First-principles data

Crystal	Symmetry	Theory	Result
Pd2Si2Y	I4/mmm	DFT (r2SCAN)	root-mean-square Fermi velocity 6.99 10⁵ m/s
NbPt2	Immm	DFT (r2SCAN)	root-mean-square Fermi velocity 6.75 10⁵ m/s
NbSTa	P4/nmm	DFT (r2SCAN)	root-mean-square Fermi velocity 3.48 10⁵ m/s
Ac3B2La3N7	Cm	r2SCAN+rVV10	root-mean-square Fermi velocity 4.91 10⁵ m/s; lowest plasma frequency of any direction 1.16 eV; resistivity times mean free path 80.2 10⁻¹⁶ Ω m²; resistivity times mean free path, along the best axis 44.0 10⁻¹⁶ Ω m²; resistivity times mean free path, along the worst axis 173.8 10⁻¹⁶ Ω m²; highest plasma frequency 2.38 eV
orthorhombic Ge5Y3	-	DFT (r2SCAN)	root-mean-square Fermi velocity 3.89 10⁵ m/s
Sc2Mo2AlC2N	P63/mmc	DFT (r2SCAN)	root-mean-square Fermi velocity 2.12 10⁵ m/s
V3Fe5H	P4/mmm	DFT (r2SCAN)	root-mean-square Fermi velocity 3.01 10⁵ m/s; excess of the majority spin's squared plasma frequency over the minority's -0.4 eV²
Fe3GaH	Pm-3m	DFT (r2SCAN)	root-mean-square Fermi velocity 5.60 10⁵ m/s; excess of the majority spin's squared plasma frequency over the minority's 17.8 eV²
FeHPd3	Pm-3m	DFT (r2SCAN)	root-mean-square Fermi velocity 3.61 10⁵ m/s; excess of the majority spin's squared plasma frequency over the minority's 0.0 eV²
CsO9W3	P6/mmm	DFT (r2SCAN)	root-mean-square Fermi velocity 8.00 10⁵ m/s
P3Pa2Pt3Sr	P-6m2	DFT (r2SCAN)	root-mean-square Fermi velocity 1.44 10⁵ m/s
BC2Sc2	I4/mmm	DFT (r2SCAN)	root-mean-square Fermi velocity 4.49 10⁵ m/s
BaRhP	P213	DFT (r2SCAN)	root-mean-square Fermi velocity 4.16 10⁵ m/s
Pd3Pt3Ti2	P63/mmc	DFT (r2SCAN)	root-mean-square Fermi velocity 2.56 10⁵ m/s
Fe2Ge2Lu	I4/mmm	DFT (r2SCAN)	root-mean-square Fermi velocity 5.66 10⁵ m/s
AsHf3Se3	P63/m	DFT (r2SCAN)	root-mean-square Fermi velocity 2.66 10⁵ m/s; ratio of the highest to the lowest plasma frequency 1.79
FeNbP	Pnma	DFT (r2SCAN)	root-mean-square Fermi velocity 2.49 10⁵ m/s
ScHf2Sb	I-4	DFT (r2SCAN)	root-mean-square Fermi velocity 1.76 10⁵ m/s
Ca5Hg3	I4/mcm	DFT (r2SCAN)	root-mean-square Fermi velocity 3.50 10⁵ m/s; ratio of the middle to the lowest plasma frequency 1.0
V3GeN	Cmcm	DFT (r2SCAN)	root-mean-square Fermi velocity 2.67 10⁵ m/s
AuBr2Se6	P-1	DFT (r2SCAN)	root-mean-square Fermi velocity 2.41 10⁵ m/s; ratio of the highest to the middle plasma frequency in r2SCAN 2.1
ThIn	Cmcm	DFT (r2SCAN)	root-mean-square Fermi velocity 3.75 10⁵ m/s
YPtGe2	Immm	DFT (r2SCAN)	root-mean-square Fermi velocity 5.60 10⁵ m/s; ratio of the highest to the lowest plasma frequency 1.71
C2Cr2V	Cmcm	DFT (r2SCAN)	root-mean-square Fermi velocity 2.13 10⁵ m/s
Hf4MgSe8	R-3m	DFT (r2SCAN)	root-mean-square Fermi velocity 5.09 10⁵ m/s; ratio of the middle to the lowest plasma frequency 2.2
Al2Pd5Y	I4/mmm	DFT (r2SCAN)	root-mean-square Fermi velocity 6.62 10⁵ m/s
C5Nb4Sc	I4/m	DFT (r2SCAN)	root-mean-square Fermi velocity 6.33 10⁵ m/s
PZr3	I-4	DFT (r2SCAN)	root-mean-square Fermi velocity 1.66 10⁵ m/s